DFT results

| Formula | Space group | Case | Method | Remark | Result |
|---|---|---|---|---|---|
| InSbTe4 | C2/m, #12 | - | DFT-PBEsol | - | cell parameter a 13.33 Å; b-axis lattice constant 4.324 Å; cell parameter along the c axis 7.512 Å; density 6.880 g/cc; mean nearest-neighbor separation 3.015 Å; lattice parameter β (conventional cell) 123.6 degrees |
| Hf3P(010) surface | Cmcm, #63 | t_film = 5.1 Å | SOGGA | doubtful: it includes the strain energy of another functional's geometry | surface energy γ 2.15 J/m2 |
| FePtRuV | Pmmm, #47 | Pd_Pt defect, substituted fraction x = 1/8 | DFT-r2SCAN | doubtful | DOS within ~0.4 eV of E_F 0.733 states/eV per atom; DOS spin polarization near E_F -45.22 %; M_tot per cell 20.11 Bohr magnetons; maximum spin magnetic moment on a single atom 3.153 Bohr magnetons |
| Ga3Ni4Pd | P4/mmm, #123 | - | vdW-DF3-opt2 | - | calculated E_gap 0.00 eV |